DFT results

Within transition-state theory on HSE06-D3(BJ)//r²SCAN+rVV10, the reaction Mg-O-H* + Zr(NMe2)4 → Mg-O-Zr(NMe2)3* + HNMe2 (next cycle's ligand exchange; following O-H* + MgCp2 → O-Mg(C5H5)* + CpH and then O-Mg(C5H5)* + H2O → O-Mg(OH)* + CpH; the grafted Mg is bonded to two O and one OH of the surface) on α-cristobalite SiO2(101) surface with 4.9 single silanol groups/nm² (1.63 nm² cell) (remark: r2SCAN+rVV10 missed its lab check on barriers; a barrierless path may exist; a lower path may exist; the products lie above the transition state; the starting surface has a lower form) is found to have a decadic logarithm of the unimolecular rate constant (s⁻¹) for reaction of the adsorbed complex at 100 °C of 8.9, a decadic logarithm of the unimolecular rate constant (s⁻¹) for reaction of the adsorbed complex at 200 °C of 9.7, a decadic logarithm of the unimolecular rate constant (s⁻¹) for reaction of the adsorbed complex at 300 °C of 10.2 and a decadic logarithm of the unimolecular rate constant (s⁻¹) for reaction of the adsorbed complex at 400 °C of 10.5.

Within transition-state theory on HSE06-D3(BJ)//r²SCAN+rVV10, the etch step (*N)2(*NH)Si(SH) + HF(g) → (*N)2(*NH)SiF + H2S(g) (HF replacing SH) on NH2/NH-terminated β-Si3N4(0001) (6.0 NH2/nm², 6.0 NH/nm²) (1.50 nm² cell) (remark: r2SCAN+rVV10 missed its lab check on barriers) is found to have a decadic logarithm of the barrier-crossing rate constant in s⁻¹ from the adsorbed state at 25 °C of -24.6, a decadic logarithm of the barrier-crossing rate constant in s⁻¹ from the adsorbed state at 250 °C of -8.6 and a decadic logarithm of the barrier-crossing rate constant in s⁻¹ from the adsorbed state at 600 °C of -0.1.